Simulation summary

crystal  symmetry  system  theory  remark  result
Co$_2$Ag$_2$Ni  I4mm  -  HSE06  -  density of states within about 0.2 eV of the Fermi energy 0.318 states/eV per atom; DOS spin polarization near E$_F$ -33.97 %; largest on-site spin moment 2.097 Bohr magnetons
CeBiTe  P4/nmm  -  r²SCAN+SOC  doubtful: the cells may be in different spin or electronic states, so their differences needn't come from the stated change  density of states within about 0.2 eV of the Fermi energy 1.647 states/eV per atom; largest on-site spin moment 0.864 Bohr magnetons; magnitude of the largest atomic orbital magnetic moment 0.359 Bohr magnetons
YNiMn  Pmma  -  PBEsol+SOC  -  density of states within about 0.2 eV of the Fermi energy 1.232 states/eV per atom
Zr$_2$Cu$_3$AgSn$_4$  C222  -  HSE12s  -  density of states within about 0.2 eV of the Fermi energy 0.313 states/eV per atom
TaPd  P4/nmm  -  HISS  -  density of states within about 0.2 eV of the Fermi energy 0.330 states/eV per atom; average electron speed at the Fermi level 6.476 10⁵ m/s; Hill-averaged shear modulus G$_H$ 97.80 GPa; Young's modulus E in the Hill approximation 257.4 GPa; C$_{11}$ 317.4 GPa; C$_{12}$ 218.5 GPa
1T-MoSe$_2$  -  lattice fixed to that of NbSe$_2$  rev-vdW-DF2  -  density of states within about 0.2 eV of the Fermi energy 0.552 states/eV per atom; average electron speed at the Fermi level 3.035 10⁵ m/s
Fe$_4$Ga$_3$Ge  R3  -  r2SCAN  -  density of states within about 0.2 eV of the Fermi energy 0.525 states/eV per atom; DOS spin polarization near E$_F$ -50.35 %; largest on-site spin moment 2.327 Bohr magnetons
FeIn$_4$  Im$\bar{3}$m  -  PBEsol  doubtful  density of states within about 0.2 eV of the Fermi energy 0.390 states/eV per atom
ordered Hf$_{0.5}$Zr$_{0.5}$N  P$\bar{6}$m2  initial space group P3m1  optB88-vdW  -  density of states within about 0.2 eV of the Fermi energy 0.270 states/eV per atom
Zr$_4$Pd$_5$In  P4/mmm  -  vdW-DF2  -  density of states within about 0.2 eV of the Fermi energy 1.052 states/eV per atom
ordered Ge$_{0.5}$Sn$_{0.5}$P$_{0.5}$As$_{0.5}$  I2$_1$2$_1$2$_1$  -  r2SCAN  -  density of states within about 0.2 eV of the Fermi energy 0.266 states/eV per atom
Y5Cu4Ga  P4/mmm  +2.4% uniaxial strain along [001], other dimensions held  r2SCAN  -  density of states within about 0.2 eV of the Fermi energy 0.603 states/eV per atom; uniaxial stress (tension positive) 2.898 GPa
TiPdSi$_2$  P4/mmm  (001) in-plane biaxial strain of +1%  LDA  -  density of states within about 0.2 eV of the Fermi energy 0.461 states/eV per atom; average electron speed at the Fermi level 4.272 10⁵ m/s; ΔE vs. the undeformed cell 1.803 meV per atom; average in-plane stress (tensile positive) 2.071 GPa
B1 CrC  -  (001) in-plane biaxial strain of -3%  AM05  -  density of states within about 0.2 eV of the Fermi energy 0.952 states/eV per atom; average electron speed at the Fermi level 3.399 10⁵ m/s; largest on-site spin moment 0.000 Bohr magnetons; ΔE vs. the undeformed cell 36.60 meV per atom; average in-plane stress (tensile positive) -27.65 GPa
SrHgIn$_3$  I4mm  lattice fixed to that of SrCuIn$_3$  r²SCAN+D3(BJ)+SOC  -  density of states within about 0.2 eV of the Fermi energy 0.212 states/eV per atom
Sc$_4$Pd$_3$Au  Pm  -  HSE06  -  density of states within about 0.2 eV of the Fermi energy 0.510 states/eV per atom
SnHfReS$_6$  P3m1  -  TPSS  -  density of states within about 0.2 eV of the Fermi energy 0.270 states/eV per atom; DOS spin polarization near E$_F$ 54.68 %; largest on-site spin moment 0.845 Bohr magnetons
ordered Ba$_{0.5}$Sr$_{0.5}$Zn  R3m  -  r²SCAN+SOC  -  density of states within about 0.2 eV of the Fermi energy 0.891 states/eV per atom; average electron speed at the Fermi level 2.839 10⁵ m/s
CaZn$_2$Ga  R$\bar{3}$m  -  TM  -  density of states within about 0.2 eV of the Fermi energy 0.428 states/eV per atom
NbFeIrNi  Pmmm  -  LDA  -  density of states within about 0.2 eV of the Fermi energy 0.651 states/eV per atom; average electron speed at the Fermi level 3.408 10⁵ m/s; DOS spin polarization near E$_F$ -43.40 %; largest on-site spin moment 1.628 Bohr magnetons
TiMnFe$_4$  F$\bar{4}$3m  [001], [110] shear strain component = +2.25%  MS0  doubtful  density of states within about 0.2 eV of the Fermi energy 0.532 states/eV per atom; DOS spin polarization near E$_F$ 10.25 %; largest on-site spin moment 3.613 Bohr magnetons
ordered HfRuSi$_{0.5}$Ge$_{1.5}$  Amm2  -  r²SCAN+rVV10  -  density of states within about 0.2 eV of the Fermi energy 0.295 states/eV per atom
GaBiSe$_4$  Cmmm  -  TPSS  -  density of states within about 0.2 eV of the Fermi energy 0.830 states/eV per atom
ordered CuS$_{0.25}$Te$_{0.75}$  P4mm  lattice fixed to that of Fe$_4$STe$_3$  LDA  -  density of states within about 0.2 eV of the Fermi energy 0.553 states/eV per atom
Au$_2$In$_2$Bi  P3m1  lattice fixed to that of Au$_2$In$_2$Sb  LDA  -  density of states within about 0.2 eV of the Fermi energy 0.406 states/eV per atom
MoMnNi$_6$  P$\bar{6}$m2  -  r2SCAN  -  density of states within about 0.2 eV of the Fermi energy 0.809 states/eV per atom; DOS spin polarization near E$_F$ 20.54 %; largest on-site spin moment 3.789 Bohr magnetons
ordered In$_{0.5}$Ga$_{0.5}$As  Cmmm  -  HSE06  -  density of states within about 0.2 eV of the Fermi energy 0.409 states/eV per atom
Pr$_2$ZnSi  P4/mmm  -  PBEsol+SOC  doubtful  density of states within about 0.2 eV of the Fermi energy 3.761 states/eV per atom
UZnGa  P6$_3$/mmc  -  PBEsol+SOC  -  density of states within about 0.2 eV of the Fermi energy 1.571 states/eV per atom; largest on-site spin moment 1.825 Bohr magnetons; magnitude of the largest atomic orbital magnetic moment 0.937 Bohr magnetons
Y2Cu2Cd  Immm  -  r2SCAN  -  density of states within about 0.2 eV of the Fermi energy 0.675 states/eV per atom
TaZn$_7$  Fm$\bar{3}$m  -1.5% [111] uniaxial strain  PBEsol  -  density of states within about 0.2 eV of the Fermi energy 0.278 states/eV per atom; uniaxial stress (tension positive) -2.489 GPa
Cu$_3$AgSn$_5$  I$\bar{4}$m2  lattice fixed to that of Cu$_3$AgIn$_5$  r2SCAN  doubtful  density of states within about 0.2 eV of the Fermi energy 0.325 states/eV per atom